First-principles data

Task: estimate the PBE0-D3(BJ)//ωB97X-D3(BJ) result for the gas-phase dissociative electron attachment e⁻ + CoMe(CO)4 → CoMe(CO)3⁻ + CO (remark: not checked against measurements; the double hybrid and the other functionals disagree).
Answer: thermochemical threshold energy at 0 K -0.39 eV

Task: estimate the LDA result for wurtzite GaN doped with 16.7% La on the cation sites (single-domain (0001) epitaxial film, -3% biaxial strain, alloy modeled by one Ga<sub>40</sub>La<sub>8</sub>N<sub>48</sub> SQS) (remark: the same calculation in r2SCAN+rVV10 missed its lab check).
Answer: piezoelectric constant d33,f of a clamped film (along its normal) 1.82 pm/V

Q: What does RPBE give for a Si dangling bond (backed by three Si, a centre of the Pb family) near the interface of SiO<sub>2</sub>/Si<sub>0.75</sub>Ge<sub>0.25</sub>(110) interface with the Si<sub>0.75</sub>Ge<sub>0.25</sub> strained to Si (0.9 Å into the Si0.75Ge0.25 from interface 1, total charge 0, reaction: Si• + H2O → Si-OH + H) (remark: one path at one site in one model; the bonds that change differ from those named; the released atom ends up bonded, not free; not checked against measurements)?
A: The reverse barrier is 0.58 eV.

Q: What does r²SCAN+rVV10 give for AlCl3 on the fully Si–F terminated Si(111) surface (molecular adsorption, coverage 0.87 nm⁻²) (remark: an idealized termination)?
A: The deformation energy of the surface is 0.09 eV, the deformation energy of the adsorbate is 0.13 eV, the interaction energy of the deformed adsorbate and surface is -0.81 eV, the nonlocal dispersion term of the adsorption energy is -0.27 eV, the zero-point energy change on adsorption is 0.02 eV and the highest harmonic wavenumber of the adsorbate is 590 cm-1.

Task: estimate the PBEsol ΔSCF on r²SCAN+rVV10 geometries result for a Br atom (bonded to Si, and to Ru of the surface; one of 2 alike) of intact adsorbed SiBr4 on clean RuAl(110) slab (coverage 1.00 × 10¹⁴ cm⁻²) (remark: not checked against measurements; at best metastable, as a reacted form is lower).
Answer: core-level Br 3d5/2 binding-energy shift (relative to Br bonded to Si in gaseous SiBr4, after adding the adsorbate-free surface's work function) -1.35 eV

Task: estimate the DD-RSH-CAM result for a H-on-Se substitution in 2H-tungsten(IV) selenide [P6<sub>3</sub>/mmc] (remark: this method missed its lab check).
Answer: highest stable charge 1 e and lowest stable charge -1 e

Q: What does r2SCAN give for Hf<sub>0.5</sub>Zr<sub>0.5</sub>O<sub>2</sub> in the tetragonal P42/nmc structure with Co replacing 6.25% of the cations, charge-balanced by vacancies on 3.12% of the O sites (fully relaxed Hf<sub>15</sub>Zr<sub>15</sub>Co<sub>2</sub>O<sub>62</sub> supercell, one special quasi-random structure) (remark: not checked against measurements)?
A: The shortest edge of the pseudocubic cell is 5.075 Å, the middle edge of the pseudocubic cell is 5.082 Å and the longest edge of the pseudocubic cell is 5.172 Å.

Task: estimate the scalar-relativistic r²SCAN result for an isolated neutral He–Cl atom pair (lowest electronic state found, unrestricted calculation).
Answer: expectation value of S² (0.6 Å apart) 0.75, expectation value of S² (0.7 Å apart) 0.75, expectation value of S² (0.8 Å apart) 0.75, expectation value of S² (0.9 Å apart) 0.75, expectation value of S² (1 Å apart) 0.75 and expectation value of S² (1.1 Å apart) 0.75